Simulation summary

AM05 run on Ni₆BSi₂ (space group P31m) finished: density of states within about 0.4 eV of the Fermi level = 0.488 states/eV per atom
SevenNet-0 (machine-learned potential) run on NbV5Ni2 (space group P-4m2) finished: transverse speed of sound in a polycrystal = 2.640 km/s, elastic Debye temperature = 372.1 K
DFT-HSE06 run on ZnAuCsTe₂ (space group C2/m), Cu_Zn center, 1/6 substitution finished: computed widest gap near the Fermi level = 1.640 eV, computed gap between filled and empty levels = 0.182 eV, net spin moment of the cell = 1 μB, largest spin moment on one atom = 0.210 μB
r2SCAN+D3(BJ) run on ε-InSe (space group P-6m2), Re_In center (site 1 of 2), doped with 6.25% rhenium (remark: doubtful) finished: computed gap between filled and empty levels = 0.338 eV
DFT-HSE06 run on Sn₆In₂CuAu₃ (space group P-3m1), (10-10) facet, 11.4-Å-thick slab finished: density of states within about 0.2 eV of the Fermi level = 0.347 states/eV per atom
DFT-r2SCAN run on SnTi₄PN₂ (space group P-6m2) finished: density of states within about 0.4 eV of the Fermi level = 0.520 states/eV per atom
PBEsol+DMFT run on NiCu2Sn4 (space group C2/m) finished: computed band gap = 0.00 eV
r2SCAN-L run on Ga₄Pd₃PtBa₂ (space group C222), Li_Ga center (site 2 of 3), 1/12 substitution finished: density of states within about 0.4 eV of the Fermi level = 0.521 states/eV per atom